Calculated properties

compound; space group; functional; onset of direct absorption at 1 per μm [eV]; calculated onset above band gap [eV]; onset of direct absorption at 10 per μm [eV]; direct absorption at 589 nm [per μm]; efficiency of an ideal solar cell 0.5 μm thick by direct absorption [%]
rhombohedral CaHgBr2; R-3m, #166; r2SCAN+rVV10 shifted to the HSE06 gap; 4.09; 0.34; 4.17; 0.00; 0.0